Calculated properties

LiVTe2 [P63/mmc], -1% biaxial strain in the (0001) plane
functional: BEEF-vdW
remark: doubtful: the result may have an error that comes from the set-up or the analysis
lowest zone-centre optic mode frequency (negative when imaginary): 35.23 1/cm

NaRb2TlF6 [R-3], -2.25% biaxial strain in the (0001) plane, other dimensions held
functional: optB88-vdW
computed E_g: 3.86 eV